First-principles data

Task: estimate the HSE06 result for the N–Al complex (NO–AlHf) in HfO2 in Pca21, No. 29 (charge +1, spin 1/2, on the O site with 3 Hf at a mean 2.10 Å, about C1 symmetry, nucleus: N with 1 O at 1.41 Å, 1 Al at 1.93 Å and 1 Hf at 2.34 Å, part of the defect and with the most spin) (remark: the electron may be partly the host's own).
Answer: principal ¹⁴N hyperfine value (smallest in size) -7.97 MHz, principal ¹⁴N hyperfine value (middle in size) -9.90 MHz, principal ¹⁴N hyperfine value (largest in size) 118 MHz and core-polarization part of the isotropic ¹⁴N hyperfine coupling -42.4 MHz

Task: estimate the HSE06 result for the N–Al complex (NO–AlGe) in quartz-type GeO2 (charge 0, spin 1, about C1 symmetry, nucleus: N with 1 Ge at 1.88 Å and 1 Al at 1.97 Å, part of the defect and with the most spin).
Answer: principal ¹⁴N hyperfine value (smallest in size) -20.4 MHz, principal ¹⁴N hyperfine value (middle in size) 45.4 MHz, principal ¹⁴N hyperfine value (largest in size) 46.7 MHz and core-polarization part of the isotropic ¹⁴N hyperfine coupling -44.4 MHz

Q: What does HSE06 give for the vacancy–Sc complex (VN–ScAl) in wurtzite AlN (charge -1, spin 1, about Cs symmetry, nucleus: N with 4 Al at 1.90 to 1.93 Å, 2.95 Å from the atom with the most spin)?
A: The principal ¹⁴N hyperfine value (smallest in size) is 11.1 MHz, the principal ¹⁴N hyperfine value (middle in size) is 11.4 MHz, the principal ¹⁴N hyperfine value (largest in size) is 14.5 MHz and the core-polarization part of the isotropic ¹⁴N hyperfine coupling is -0.96 MHz.

Task: estimate the HSE06 result for the Zn–Mn complex (ZnGa–MnGa) in wurtzite GaN (charge +1, spin 1, about Cs symmetry, nucleus: N with 1 Mn at 1.75 Å, 2 Ga at 2.02 Å and 1 Zn at 2.18 Å, 1.75 Å from the atom with the most spin).
Answer: principal ¹⁴N hyperfine value (smallest in size) -0.52 MHz, principal ¹⁴N hyperfine value (middle in size) -0.90 MHz, principal ¹⁴N hyperfine value (largest in size) -8.29 MHz and core-polarization part of the isotropic ¹⁴N hyperfine coupling 2.21 MHz

Q: What does HSE06 give for Be on B's site in h-BN in P63/mmc (at the measured lattice, charge 0, spin 1/2, about C2v symmetry, nucleus: N with 2 B at 1.41 Å and 1 Be at 1.54 Å, 2.69 Å from the atom with the most spin, mean of 2 alike)?
A: The principal ¹⁴N hyperfine value (smallest in size) is -0.87 MHz, the principal ¹⁴N hyperfine value (middle in size) is -1.19 MHz, the principal ¹⁴N hyperfine value (largest in size) is 7.10 MHz and the core-polarization part of the isotropic ¹⁴N hyperfine coupling is -2.75 MHz.

Task: estimate the HSE06 result for the O–Hf complex (O_{i}–Hf_{Si}) in β-Si3N4 (charge -1, spin 1/2, about C1 symmetry, nucleus: N with 3 Si at 1.73 to 1.75 Å, 4.84 Å from the atom with the most spin) (remark: this charge is never the stable one).
Answer: principal ¹⁴N hyperfine value (smallest in size) 1.37 MHz, principal ¹⁴N hyperfine value (middle in size) 1.40 MHz, principal ¹⁴N hyperfine value (largest in size) 5.00 MHz and core-polarization part of the isotropic ¹⁴N hyperfine coupling -1.05 MHz

Q: What does HSE06 give for the Y–N complex (YTi–NO) in anatase TiO2 (charge -1, spin 1/2, about C2v symmetry, nucleus: N with 2 Ti at 1.97 Å and 1 Y at 2.34 Å, part of the defect and with the most spin) (remark: this charge is never the stable one)?
A: The principal ¹⁴N hyperfine value (smallest in size) is -16.2 MHz, the principal ¹⁴N hyperfine value (middle in size) is -18.0 MHz, the principal ¹⁴N hyperfine value (largest in size) is 92.1 MHz and the core-polarization part of the isotropic ¹⁴N hyperfine coupling is -39.0 MHz.

Q: What does HSE06 give for Ge on Al's site next to N on O's site in α-Al2O3 in R-3c (charge -1, spin 1/2, about C1 symmetry, nucleus: N with 1 Ge at 1.79 Å and 3 Al at 1.84 to 1.93 Å, part of the defect, 1.79 Å from the atom with the most spin) (remark: this charge is never the stable one)?
A: The principal ¹⁴N hyperfine value (smallest in size) is 21.5 MHz, the principal ¹⁴N hyperfine value (middle in size) is 21.6 MHz, the principal ¹⁴N hyperfine value (largest in size) is 38.5 MHz and the core-polarization part of the isotropic ¹⁴N hyperfine coupling is -4.93 MHz.